DFT results

formula & space group & method & result \\
\hline
CaPd$_{3}$As & No. 74 & r2SCAN & calcium electric field gradient (V$_{zz}$) 1.39 ×10²¹ V/m²; η of the EFG at Ca 0.95; Ca quadrupolar coupling constant C$_{Q}$ (absolute value) 1.37 MHz; highest ν$_{NQR}$(Ca) 0.265 MHz; arsenic electric field gradient (V$_{zz}$) 4.51 ×10²¹ V/m²; η of the EFG at As 0.18 \\
BaAgGa$_{2}$Si & No. 44 & r2SCAN & barium electric field gradient (V$_{zz}$) 3.78 ×10²¹ V/m²; η of the EFG at Ba 0.14; Ba quadrupolar coupling constant C$_{Q}$ (absolute value) 21.6 MHz; highest ν$_{NQR}$(Ba) 10.8 MHz; silver electric field gradient (V$_{zz}$) -5.58 ×10²¹ V/m²; η of the EFG at Ag 0.99 \\
LiCa$_{2}$LaTe$_{4}$ & No. 10 & r²SCAN+rVV10 & lithium electric field gradient (V$_{zz}$) 0.017 ×10²¹ V/m²; η of the EFG at Li 0.28; Li quadrupolar coupling constant C$_{Q}$ (absolute value) 0.016 MHz; highest ν$_{NQR}$(Li) 0.008 MHz; lanthanum electric field gradient (V$_{zz}$) -4.62 ×10²¹ V/m²; η of the EFG at La 0.06 \\
RbC$_{2}$N$_{7}$O$_{6}$ & No. 2 & r2SCAN & rubidium electric field gradient (V$_{zz}$) -2.78 ×10²¹ V/m²; η of the EFG at Rb 0.83; Rb quadrupolar coupling constant C$_{Q}$ (absolute value) 8.96 MHz; highest ν$_{NQR}$(Rb) 4.97 MHz \\
LaNi5Sn2 & Immm & r2SCAN & lanthanum electric field gradient (V$_{zz}$) -10.4 ×10²¹ V/m²; η of the EFG at La 0.93; La quadrupolar coupling constant C$_{Q}$ (absolute value) 52.0 MHz; highest ν$_{NQR}$(La) 10.1 MHz; tin electric field gradient (V$_{zz}$) -13.1 ×10²¹ V/m²; η of the EFG at Sn 0.30 \\
SrAg$_{2}$AsS$_{4}$ & No. 23 & r2SCAN & silver electric field gradient (V$_{zz}$) -12.5 ×10²¹ V/m²; η of the EFG at Ag 0.86; strontium electric field gradient (V$_{zz}$) -2.91 ×10²¹ V/m²; η of the EFG at Sr 0.22; Sr quadrupolar coupling constant C$_{Q}$ (absolute value) 21.4 MHz; highest ν$_{NQR}$(Sr) 3.56 MHz \\
Hf$_{2}$AlSn & No. 11 & r2SCAN & aluminum electric field gradient (V$_{zz}$) -1.31 ×10²¹ V/m²; η of the EFG at Al 0.23; Al quadrupolar coupling constant C$_{Q}$ (absolute value) 4.64 MHz; highest ν$_{NQR}$(Al) 1.38 MHz; tin electric field gradient (V$_{zz}$) -2.12 ×10²¹ V/m²; η of the EFG at Sn 0.03 \\
CaMg$_{2}$Bi$_{2}$ & No. 164 & r²SCAN+rVV10 & calcium electric field gradient (V$_{zz}$) -0.021 ×10²¹ V/m²; η of the EFG at Ca 0.00; Ca quadrupolar coupling constant C$_{Q}$ (absolute value) 0.020 MHz; highest ν$_{NQR}$(Ca) 0.004 MHz; magnesium electric field gradient (V$_{zz}$) -0.043 ×10²¹ V/m²; η of the EFG at Mg 0.00 \\